First-principles data

triclinic Cs2CeI3Br3 (space group P1) by r²SCAN => mean shortest distance from I to any other atom 3.035 angstrom